Relaxed structures from a DFT study of these cases:
- interstitial O in Ru2Si (Pnma)
- O on Si's site in Ru2Si (Pnma)
- off-center O on Ru's site in Ru2Si (Pnma)

They can include metastable forms and reference structures, such as a clean host or a free molecule. Learned potentials proposed many of the starting structures, and made any amorphous part.

A periodic cell (ORu127Si64), relaxed in r2SCAN:
192
Lattice="0 0 -14.7835 -10.5343 -8.0128 -7.3918 -10.5343 8.0128 7.3918" pbc="T T T"
Si -11.607 -7.013 -19.211
Ru -12.293 -5.006 -18
Ru -7.064 -5.016 -17.991
Si -9.506 -5.018 -17.758
Ru -5.302 -3.005 -17.076
Ru -10.611 -7.017 -16.924
Ru -15.869 -3.003 -16.907
Ru -10.617 -3.005 -16.893
Ru -7.973 -2.999 -16.375
Ru -13.245 -3.002 -16.346
Si -12.111 -4.996 -15.509
Si -6.838 -5.019 -15.522
Si -17.362 -0.977 -15.485
Si -12.12 -0.997 -15.499
Si -6.84 -0.986 -15.521
Si -1.586 -0.992 -15.477
Ru -9.656 -5.013 -15.271
Ru -14.92 -0.994 -15.265
Ru -9.669 -0.992 -15.263
Ru -4.393 -1.012 -15.289
Ru -6.135 -3.004 -14.372
Ru -11.41 -7.005 -14.317
Ru -16.679 -3.008 -14.297
Ru -11.409 -3.002 -14.289
Si -14.228 -3.005 -14.059
Si -8.952 -3.003 -14.082
Ru -13.088 -5.006 -13.213
Ru -7.821 -4.998 -13.224
Ru -18.361 -0.997 -13.22
Ru -13.093 -1.014 -13.205
Ru -7.826 -1.009 -13.224
Ru -2.563 -1.002 -13.215
Ru -10.455 -5.009 -12.656
Ru -15.732 -1.007 -12.652
Ru -5.192 -1.013 -12.67
Ru -10.463 -0.991 -12.648
Si -6.342 -3.004 -11.863
Si -11.611 -6.989 -11.834
Si -16.853 -3.011 -11.809
Si -11.588 -3.004 -11.807
Si -16.841 1.011 -11.783
Si -11.593 1 -11.785
Si -6.308 0.999 -11.801
Ru -14.05 -3.01 -11.566
Ru -8.791 -3.003 -11.58
Ru -19.307 1.006 -11.585
Ru -14.073 1.005 -11.588
Ru -8.762 0.995 -11.563
Ru -3.526 0.999 -11.575
Ru -12.296 -5.007 -10.602
Ru -7.013 -4.998 -10.612
Ru -17.561 -1.004 -10.604
Ru -12.303 -1.006 -10.599
Ru -7.009 -1.009 -10.608
Ru -1.756 -1.002 -10.609
Ru -7.012 3.004 -10.592
Ru -12.277 2.975 -10.538
Si -9.469 -5.006 -10.365
Si -14.752 -0.993 -10.367
Si -9.463 -1.007 -10.359
Si -4.213 -1.006 -10.371
Si -9.456 3.002 -10.364
Si -4.215 3.004 -10.366
Si -14.74 2.97 -10.336
Ru -10.602 -7.013 -9.53
Ru -15.876 -3.003 -9.519
Ru -10.614 -3.002 -9.52
Ru -5.344 -3.009 -9.534
Ru -15.886 0.996 -9.5
Ru -10.596 0.988 -9.512
Ru -5.337 0.998 -9.508
Ru -10.616 4.993 -9.508
Ru -13.247 -3.008 -8.955
Ru -7.976 -3.009 -8.969
Ru -18.517 0.994 -8.963
Ru -13.24 0.987 -8.959
Ru -2.702 1.007 -8.966
Ru -7.962 5.008 -8.95
Ru -7.96 0.992 -8.944
Ru -13.248 5.026 -8.942
Si -12.111 -5.006 -8.115
Si -6.823 -5.003 -8.123
Si -17.383 -1.004 -8.115
Si -12.109 -1.009 -8.113
Si -6.844 -1.014 -8.115
Si -1.574 -0.999 -8.127
Si -12.104 3.001 -8.101
Si -6.829 2.974 -8.091
Ru -9.665 -5.014 -7.888
Ru -14.931 -1.008 -7.874
Ru -9.657 -1.005 -7.874
Ru -4.389 -0.986 -7.88
Ru -14.919 3.01 -7.89
Ru -9.648 2.997 -7.88
Ru -4.387 3.002 -7.875
Ru -9.66 7.016 -7.888
Ru -11.412 -7.009 -6.912
Ru -16.688 -3.007 -6.905
Ru -11.414 -3.007 -6.901
Ru -6.12 -3.008 -6.931
Ru -16.687 1.002 -6.899
Ru -11.416 1.001 -6.907
Ru -11.402 5.011 -6.917
Ru -6.117 0.946 -6.847
Si -14.235 -3.011 -6.669
Si -8.965 -3.008 -6.687
Si -19.483 1.002 -6.665
Si -14.227 1.004 -6.679
Si -8.964 0.996 -6.667
Si -3.668 1.007 -6.673
Si -14.215 5.008 -6.678
Si -8.952 5.008 -6.678
Ru -13.103 -5.012 -5.83
Ru -7.84 -4.99 -5.832
Ru -18.351 -0.999 -5.822
Ru -13.097 -1.002 -5.825
Ru -7.83 -1.025 -5.82
Ru -2.541 -0.961 -5.818
Ru -13.092 3.006 -5.826
Ru -7.822 2.998 -5.823
Ru -10.472 -5.014 -5.27
Ru -15.724 -1.001 -5.265
Ru -10.466 -0.995 -5.265
Ru -15.723 3.017 -5.277
Ru -10.458 3.003 -5.266
Ru -5.188 2.997 -5.26
Ru -10.461 7.011 -5.271
Ru -5.162 -1.105 -5.206
Si -6.492 -3.009 -4.477
Si -16.848 -3.003 -4.411
Si -11.595 -3.001 -4.412
Si -16.829 1.005 -4.403
Si -11.598 1.005 -4.415
Si -6.306 0.981 -4.396
Si -11.594 5.008 -4.429
Ru -14.048 -3.003 -4.18
Ru -8.863 -3.007 -4.185
Ru -19.284 1.01 -4.174
Ru -14.056 1.008 -4.185
Ru -8.775 0.999 -4.186
Ru -3.526 0.99 -4.176
Ru -14.045 5.008 -4.19
Ru -8.769 5.005 -4.194
Ru -17.54 -0.997 -3.198
Ru -12.293 -0.999 -3.208
Ru -7.069 -0.997 -3.208
Ru -1.672 -0.979 -3.177
Ru -12.29 3.01 -3.212
Ru -7.016 2.997 -3.21
Si -14.749 -0.994 -2.971
Si -9.503 -0.99 -2.966
Si -4.088 -1.041 -2.968
Si -14.744 3.008 -2.971
Si -9.472 3.002 -2.979
Si -4.219 2.995 -2.967
Si -9.48 7.013 -2.992
Ru -15.869 1.018 -2.109
Ru -10.613 1.011 -2.125
Ru -5.338 0.968 -2.124
Ru -10.6 5.01 -2.147
Ru -18.496 1.011 -1.556
Ru -13.24 1.008 -1.574
Ru -7.983 1.011 -1.567
Ru -2.708 1.009 -1.573
Ru -13.245 5.012 -1.588
Ru -7.974 5.003 -1.576
Si -12.117 3.018 -0.72
Si -6.852 3.004 -0.719
Ru -14.894 3.011 -0.458
Ru -9.659 3.006 -0.481
Ru -4.403 2.995 -0.492
Ru -9.641 7.012 -0.498
Ru -16.648 1.048 0.54
Ru -11.448 1.017 0.499
Ru -6.152 1.001 0.491
Ru -11.405 5.026 0.45
Si -19.501 1.001 0.719
Si -14.198 0.999 0.725
Si -8.972 1 0.732
Si -3.699 0.992 0.712
Si -8.946 5.009 0.717
Si -14.203 5.061 0.709
Ru -7.823 2.999 1.574
Ru -13.088 3.087 1.584
Ru -10.448 2.987 2.126
Ru -5.195 3.006 2.126
Ru -10.443 7.063 2.112
Ru -15.73 3.074 2.168
Si -11.396 5.041 2.938
O -13.018 4.534 3.108
Ru -8.775 5.014 3.213
Si -9.448 7.01 4.414

A periodic cell (ORu127Si64), relaxed in r2SCAN:
192
Lattice="0 0 -14.7835 -10.5343 -8.0128 -7.3918 -10.5343 8.0128 7.3918" pbc="T T T"
Si -11.6 -7.011 -19.203
Ru -12.287 -5.007 -17.997
Ru -7.097 -5.02 -17.973
Si -9.525 -5.02 -17.761
Ru -5.3 -3.005 -17.092
Ru -10.622 -7.026 -16.905
Ru -15.86 -3.005 -16.904
Ru -10.615 -3.005 -16.896
Ru -7.97 -3.005 -16.374
Ru -13.239 -3.005 -16.347
Si -12.108 -5.006 -15.504
Si -6.84 -5.027 -15.523
Si -17.369 -0.984 -15.481
Si -12.108 -1.004 -15.504
Si -6.84 -0.983 -15.523
Si -1.579 -0.997 -15.493
Ru -9.656 -5.02 -15.272
Ru -14.928 -1.009 -15.265
Ru -9.656 -0.99 -15.272
Ru -4.394 -1.015 -15.303
Ru -6.131 -3.005 -14.376
Ru -11.435 -7.024 -14.298
Ru -16.666 -3.005 -14.277
Ru -11.401 -3.005 -14.292
Si -14.215 -3.005 -14.059
Si -8.944 -3.005 -14.09
Ru -13.088 -4.997 -13.209
Ru -7.824 -5.008 -13.229
Ru -18.365 -1.006 -13.206
Ru -13.088 -1.013 -13.209
Ru -7.824 -1.002 -13.229
Ru -2.568 -1.004 -13.223
Ru -10.457 -5.016 -12.656
Ru -10.457 -0.994 -12.656
Ru -5.192 -1.012 -12.679
Ru -15.724 -0.985 -12.646
Si -6.335 -3.005 -11.858
Si -11.582 -7 -11.811
Si -16.855 -3.005 -11.807
Si -11.592 -3.005 -11.811
Si -16.875 1.006 -11.789
Si -11.582 0.991 -11.811
Si -6.309 0.998 -11.814
Ru -14.054 -3.005 -11.568
Ru -8.789 -3.005 -11.595
Ru -19.329 0.994 -11.568
Ru -14.028 1.01 -11.551
Ru -8.757 0.993 -11.566
Ru -3.525 0.997 -11.574
Ru -12.293 -5.006 -10.6
Ru -7.007 -5.003 -10.613
Ru -17.555 -1.006 -10.598
Ru -12.293 -1.004 -10.6
Ru -7.007 -1.006 -10.613
Ru -1.776 -0.997 -10.613
Ru -12.202 3.006 -10.582
Ru -7.005 3.009 -10.598
Si -9.465 -5.002 -10.364
Si -14.751 -1.006 -10.357
Si -9.465 -1.008 -10.364
Si -4.237 -1.002 -10.364
Si -4.204 3.007 -10.365
Si -14.595 3.072 -10.371
Si -9.44 3.001 -10.349
Ru -10.599 -7.009 -9.518
Ru -15.883 -3.005 -9.512
Ru -10.617 -3.005 -9.525
Ru -5.358 -3.005 -9.523
Ru -15.866 1.03 -9.531
Ru -10.599 1 -9.518
Ru -5.346 1.017 -9.52
Ru -10.552 5.008 -9.436
Ru -13.246 -3.005 -8.958
Ru -7.998 -3.005 -8.994
Ru -18.522 0.968 -8.953
Ru -13.238 0.998 -8.956
Ru -7.966 1.001 -8.953
Ru -2.716 1.014 -8.964
Ru -13.232 5.008 -9.001
Ru -7.947 5.008 -8.926
Si -12.11 -5.007 -8.113
Si -6.865 -4.997 -8.115
Si -17.37 -1.008 -8.112
Si -12.11 -1.003 -8.113
Si -6.865 -1.013 -8.115
Si -1.614 -1.009 -8.138
Si -12.114 3 -8.101
Si -6.834 2.987 -8.089
Ru -9.66 -5.012 -7.882
Ru -14.928 -0.992 -7.884
Ru -9.66 -0.997 -7.882
Ru -4.4 -0.949 -7.859
Ru -14.928 3.018 -7.912
Ru -9.657 2.992 -7.863
Ru -4.394 3.012 -7.873
Ru -9.657 7.024 -7.863
Ru -11.411 -7.013 -6.905
Ru -16.678 -3.005 -6.897
Ru -11.414 -3.005 -6.904
Ru -6.227 -3.005 -6.892
Ru -16.68 1.001 -6.911
Ru -11.411 1.004 -6.905
Ru -6.147 0.966 -6.865
Ru -11.438 5.008 -6.908
Si -14.229 -3.005 -6.677
Si -8.964 -3.005 -6.693
Si -19.505 0.99 -6.668
Si -14.231 1.016 -6.679
Si -8.958 0.999 -6.663
Si -3.7 1.036 -6.655
Si -14.202 5.008 -6.709
Si -8.981 5.008 -6.659
Ru -13.102 -5.012 -5.83
Ru -7.848 -5.003 -5.811
Ru -18.351 -0.995 -5.82
Ru -13.102 -0.998 -5.83
Ru -7.848 -1.006 -5.811
Ru -2.54 -0.887 -5.764
Ru -13.103 3.007 -5.831
Ru -7.83 3.009 -5.814
Ru -10.473 -5.016 -5.272
Ru -15.722 -0.997 -5.266
Ru -10.473 -0.993 -5.272
Ru -15.727 3.015 -5.287
Ru -10.468 3.011 -5.255
Ru -5.19 2.988 -5.254
Ru -10.468 7.005 -5.255
Ru -5.195 -1.021 -5.183
Si -6.472 -3.005 -4.459
Si -16.826 -3.005 -4.409
Si -11.593 -3.005 -4.417
Si -16.843 1.005 -4.422
Si -11.6 1.002 -4.419
Si -6.34 0.997 -4.397
Si -11.6 5.008 -4.405
Ru -14.046 -3.005 -4.185
Ru -8.857 -3.005 -4.189
Ru -19.292 1.01 -4.174
Ru -14.059 1.006 -4.182
Ru -8.795 1.009 -4.176
Ru -3.494 0.993 -4.159
Ru -14.065 5.008 -4.194
Ru -8.78 5.008 -4.172
Ru -17.539 -1.006 -3.206
Ru -12.287 -1.002 -3.214
Ru -7.097 -0.99 -3.189
Ru -1.668 -1.003 -3.191
Ru -12.31 3 -3.222
Ru -7.02 3.009 -3.206
Si -4.061 -1.069 -2.979
Si -14.738 -1.004 -2.973
Si -9.525 -0.99 -2.977
Si -14.771 3.005 -2.972
Si -9.475 3.008 -2.964
Si -4.217 3.009 -2.965
Si -9.475 7.008 -2.964
Ru -15.88 0.986 -2.129
Ru -10.622 1.016 -2.122
Ru -5.332 0.973 -2.139
Ru -10.612 5.008 -2.123
Ru -18.501 1.003 -1.561
Ru -13.251 0.989 -1.572
Ru -7.988 1.035 -1.561
Ru -2.704 1.005 -1.565
Ru -13.243 5.008 -1.616
Ru -7.98 5.008 -1.557
Si -12.149 3.012 -0.746
Si -6.836 3.011 -0.72
Ru -14.934 2.952 -0.467
Ru -9.694 3.033 -0.475
Ru -4.393 2.995 -0.492
Ru -9.694 6.983 -0.475
Ru -16.681 1.037 0.527
Ru -11.435 1.014 0.486
Ru -6.146 1.002 0.481
Si -14.456 5.008 0.47
Ru -11.442 5.008 0.53
Si -19.493 1.005 0.728
Si -14.235 0.967 0.737
Si -8.971 1.014 0.724
Si -3.697 0.988 0.713
Si -8.944 5.008 0.738
Ru -13.074 2.89 1.628
Ru -7.817 2.998 1.572
O -13.252 5.008 1.636
Ru -10.43 2.98 2.131
Ru -5.187 3 2.126
Ru -10.43 7.036 2.131
Ru -15.73 3.025 2.209
Si -11.324 5.008 3.122
Ru -8.764 5.008 3.229
Si -9.44 7.015 4.435
